With PBEsol on HSE06 bands + spin-orbit coupling, we obtain for ordered Sn₀.₅Ge₀.₂₅Si₀.₂₅ (space group P-4m2, No. 115) (under an applied pressure of 2 GPa) an electron mobility parallel to c at 300 K of 13630 cm² V⁻¹ s⁻¹. Calculations on ordered Ga₀.₇₅Al₀.₂₅P (space group P-4m2, No. 115) with PBEsol on HSE06 bands + spin-orbit coupling yield an electron mobility parallel to c at 300 K of 237.8 cm² V⁻¹ s⁻¹ and an out-of-plane electron mobility at 300 K under in-plane strain of 237.8 cm² V⁻¹ s⁻¹. Experiment gives SiC (4H, P63mc) an electron mobility of 0.1 m²/(V s) (along c), an electron mobility of 1000 cm²/(V s) (298 K, undoped), a hole mobility of 120 cm²/(V s) (300 K, maximum), a hole mobility of 120 cm²/(V s) (in the basal plane, 298 K) and a hole mobility of 120 cm²/(V s) (along c, 298 K). With PBEsol on HSE06 bands + spin-orbit coupling, we obtain for SiC (space group P4₂/mnm, No. 136) (remark: doubtful) an electron mobility parallel to c at 300 K of 1230 cm² V⁻¹ s⁻¹, an out-of-plane electron mobility at 300 K under in-plane strain of 1230 cm² V⁻¹ s⁻¹, a direction-averaged hole drift mobility at 300 K of 360.0 cm² V⁻¹ s⁻¹, a basal-plane μ_p at 300 K of 476.4 cm² V⁻¹ s⁻¹, a hole mobility μ_h along [001] at 300 K of 127.4 cm² V⁻¹ s⁻¹ and a 300 K average hole mobility in the plane of the applied strain of 476.4 cm² V⁻¹ s⁻¹.